Computed values

Formula; Case; Theory; Remark; Mo-Br bond length in the transition state (breaking bond) [Å]; Rigid-slab imaginary frequency at the first-order saddle point, given as a positive number [cm⁻¹]; net atomic Bader charges summed over the adsorbate in the transition state [e]; Zero-point energy correction to the forward activation energy [eV]
MoBr4* → MoBr3* + Br* on the Si-terminated Mo3Si(110) surface; -; rev-vdW-DF2; it probably has a faster way to split; 2.91; 20; -1.18; -0.01
dissociation of adsorbed MoBr2 into MoBr* and Br* on Si-terminated t-MoSi2(112) (tetragonal); -; rev-vdW-DF2; -; 3.16; 45; -0.69; -0.01
surface reaction MoO2Br2_ads → MoO2Br_ads + Br_ads on Mo(110) with 7.1 × 10¹⁴ cm⁻² of preadsorbed NH; 1.12 nm² cell; rev-vdW-DF2; "the layer has a lower arrangement that the search missed; the layer rearranges into a higher form than its reference, and a lower one may exist; the search may have missed a lower arrangement of the layer"; 3.15; 49; -2.45; -0.01
Mo(HBr)N* → MoN* + HBr* on the Mo/N-terminated β-Mo2N(001) surface; -; rev-vdW-DF2; -; 3.22; 29; -0.66; -0.02